Calculated properties

formula  case  functional  remark  result
gaseous Ru(EtCp)Et(CO)2  name: dicarbonyl(ethyl)(ethylcyclopentadienyl)ruthenium  G0W0@ωB97X-D3(BJ)//ωB97X-D3(BJ)  not checked against measurements  BE of occupied level 13 (levels counted from the highest, degeneracies grouped) 14.8 eV; BE of occupied level 14 (levels counted from the highest, degeneracies grouped) 15.1 eV; BE of occupied level 15 (levels counted from the highest, degeneracies grouped) 15.2 eV; BE of occupied level 16 (levels counted from the highest, degeneracies grouped) 15.4 eV; BE of occupied level 17 (levels counted from the highest, degeneracies grouped) 15.7 eV; BE of occupied level 18 (levels counted from the highest, degeneracies grouped) 17.2 eV
gaseous ReO2Cl2  name: dichlorodioxorhenium  G0W0@ωB97X-D3(BJ)//ωB97X-D3(BJ)  not checked against measurements  BE of occupied level 13 (levels counted from the highest, degeneracies grouped) 15.2 eV; BE of occupied level 14 (levels counted from the highest, degeneracies grouped) 15.5 eV; BE of occupied level 15 (levels counted from the highest, degeneracies grouped) 15.9 eV; BE of occupied level 16 (levels counted from the highest, degeneracies grouped) 16.2 eV; BE of occupied level 17 (levels counted from the highest, degeneracies grouped) 25.8 eV; BE of occupied level 18 (levels counted from the highest, degeneracies grouped) 29.6 eV
gaseous SiMe2(SMe)  name: (methanethiolato)dimethylsilicon  G0W0@ωB97X-D3(BJ)//ωB97X-D3(BJ)  not checked against measurements  BE of occupied level 13 (levels counted from the highest, degeneracies grouped) 20.4 eV; BE of occupied level 14 (levels counted from the highest, degeneracies grouped) 22.3 eV; BE of occupied level 15 (levels counted from the highest, degeneracies grouped) 22.8 eV; BE of occupied level 16 (levels counted from the highest, degeneracies grouped) 24.1 eV
gaseous Ta(NtBu)Br2  name: dibromo(tert-butylimido)tantalum  G0W0@ωB97X-D3(BJ)//ωB97X-D3(BJ)  not checked against measurements  BE of occupied level 13 (levels counted from the highest, degeneracies grouped) 15.4 eV; BE of occupied level 14 (levels counted from the highest, degeneracies grouped) 15.7 eV; BE of occupied level 15 (levels counted from the highest, degeneracies grouped) 17.9 eV; BE of occupied level 16 (levels counted from the highest, degeneracies grouped) 22.5 eV; BE of occupied level 17 (levels counted from the highest, degeneracies grouped) 23.0 eV; BE of occupied level 18 (levels counted from the highest, degeneracies grouped) 23.6 eV
gaseous WCl5(OiPr)  name: pentachloro(isopropoxo)tungsten  G0W0@ωB97X-D3(BJ)//ωB97X-D3(BJ)  not checked against measurements  BE of occupied level 13 (levels counted from the highest, degeneracies grouped) 16.2 eV; BE of occupied level 14 (levels counted from the highest, degeneracies grouped) 16.6 eV; BE of occupied level 15 (levels counted from the highest, degeneracies grouped) 18.1 eV; BE of occupied level 16 (levels counted from the highest, degeneracies grouped) 20.7 eV; BE of occupied level 17 (levels counted from the highest, degeneracies grouped) 23.4 eV; BE of occupied level 18 (levels counted from the highest, degeneracies grouped) 24.5 eV
gaseous Rh(NH2)  name: amidorhodium  G0W0@ωB97X-D3(BJ)//ωB97X-D3(BJ)  not checked against measurements  BE of occupied level 13 (levels counted from the highest, degeneracies grouped) 25.2 eV
gaseous NiO(OH)  name: hydroxooxonickel  G0W0@ωB97X-D3(BJ)//ωB97X-D3(BJ)  not checked against measurements  BE of occupied level 13 (levels counted from the highest, degeneracies grouped) 13.5 eV; BE of occupied level 14 (levels counted from the highest, degeneracies grouped) 14.8 eV; BE of occupied level 15 (levels counted from the highest, degeneracies grouped) 15.3 eV; BE of occupied level 16 (levels counted from the highest, degeneracies grouped) 15.5 eV; BE of occupied level 17 (levels counted from the highest, degeneracies grouped) 16.8 eV; BE of occupied level 18 (levels counted from the highest, degeneracies grouped) 17.3 eV
gaseous RhOBr  name: bromooxorhodium  G0W0@ωB97X-D3(BJ)//ωB97X-D3(BJ)  not checked against measurements  BE of occupied level 13 (levels counted from the highest, degeneracies grouped) 14.0 eV; BE of occupied level 14 (levels counted from the highest, degeneracies grouped) 14.9 eV; BE of occupied level 15 (levels counted from the highest, degeneracies grouped) 15.4 eV; BE of occupied level 16 (levels counted from the highest, degeneracies grouped) 15.8 eV; BE of occupied level 17 (levels counted from the highest, degeneracies grouped) 23.6 eV; BE of occupied level 18 (levels counted from the highest, degeneracies grouped) 28.6 eV
gaseous WOF4  name: tetrafluorooxotungsten  G0W0@ωB97X-D3(BJ)//ωB97X-D3(BJ)  not checked against measurements  BE of occupied level 13 (levels counted from the highest, degeneracies grouped) 37.8 eV
gaseous PtI2  name: platinum diiodide  G0W0@ωB97X-D3(BJ)//ωB97X-D3(BJ)  not checked against measurements  BE of occupied level 13 (levels counted from the highest, degeneracies grouped) 21.0 eV; BE of occupied level 14 (levels counted from the highest, degeneracies grouped) 21.5 eV; BE of occupied level 15 (levels counted from the highest, degeneracies grouped) 22.0 eV
gaseous W(CO)2(PH3)  name: dicarbonyl(phosphine)tungsten  G0W0@ωB97X-D3(BJ)//ωB97X-D3(BJ)  not checked against measurements  BE of occupied level 13 (levels counted from the highest, degeneracies grouped) 17.5 eV; BE of occupied level 14 (levels counted from the highest, degeneracies grouped) 21.3 eV; BE of occupied level 15 (levels counted from the highest, degeneracies grouped) 32.4 eV